First-principles data

| Compound | Space group | Theory | Energy difference ΔE with respect to the Pca21 phase [meV atom⁻¹] |
|---|---|---|---|
| t-HfO2 | - | DFT-PBE | 22.85 |
| ZrSe2 | P21/c, monoclinic | PET-OMat-S+D3(BJ) (machine-learned potential) | -31.47 |
| anatase-type ZrO2 | - | rigid-ion Morse (force field) | 48.40 |